Simulation summary

NbTaV2O8 (space group Pm), no spin / LDA / density of states within about 0.4 eV of the Fermi level 0.702 states/eV per atom